DFT results

With ωB97M-V//r2SCAN+rVV10, we obtain for pyrrolidine adsorbed on α-cristobalite SiO2(101) with 4.9 single silanols per nm² (coverage 0.61 × 10¹⁴ cm⁻², molecular state) (remark: the same calculation in r2SCAN+rVV10 missed its lab check) an Ead (negative values indicate attraction to the surface) of -0.92 eV.
With RPBE-D3//r2SCAN+rVV10, we obtain for WCl5/a-HfO2 with 6.7 surface OH groups per nm² (coverage 0.84 × 10¹⁴ cm⁻², molecular state) (remark: not checked against measurements; one small patch, and a learned potential made the glass; a bond of the surface opens) an Ead (negative values indicate attraction to the surface) of -2.41 eV.
Calculations on HfCp2Cl2 adsorbed on Si(100)-(2×1), with one OH and one H on each dimer, and every OH on the same side of the row (coverage 0.85 per nm², intact) with rev-vdW-DF2//r2SCAN+rVV10 (remark: not checked against measurements) yield an Ead (negative values indicate attraction to the surface) of -0.77 eV.
Calculations on IF5 bound to hydroxylated α-Al2O3(0001), areal density of bridging OH 15.3/nm² (coverage 0.73 × 10¹⁴ cm⁻², molecular state) with RPBE-D3//r2SCAN+rVV10 (remark: not checked against measurements) yield an Ead (negative values indicate attraction to the surface) of -1.29 eV.